formula; system; method; remark; oxygen-17 quadrupolar coupling C_Q [MHz]
amorphous InGaZnO4 of low density (5.24 g/cm³); "O atom (bonded to 1 Ga and 3 Zn; to 1 Ga and 2 Zn without the defect; 3.40 Å from the defect) at an O vacancy (charge +2; the missing O was bonded to 1 In, 2 Ga and 1 Zn; nearest metals Ga at 1.9 Å, Ga at 2.0 Å, Zn at 2.1 Å, In at 2.5 Å and Zn at 3.7 Å)"; HSE06 on r2SCAN geometries; "such values missed their lab check; a learned potential made the glass; includes a lasting rearrangement of the glass"; -1.73